Formula, Symmetry, Functional, Shifted branch point energy E_BP above the conduction band edge [eV]
Sn3Zn3Hg4Tl2O16, P2, derived from HSE06 and from an estimate of the branch point (r2SCAN), 1.350
In4BiSb3O16, P-1, derived from HSE06 and from an estimate of the branch point (r2SCAN), 1.100
In5Zn8Mg7N5S15, Pmc21, derived from HSE06 and from an estimate of the branch point (r2SCAN), 0.51
In3CdGeN5, C2221, derived from HSE06 and from an estimate of the branch point (r2SCAN), 0.76
Ga4Tl2O9, P63/mcm, derived from HSE06 and from an estimate of the branch point (r2SCAN+rVV10), 0.65
TlInO4H2, Pm, derived from HSE06 and from an estimate of the branch point (r2SCAN), 1.000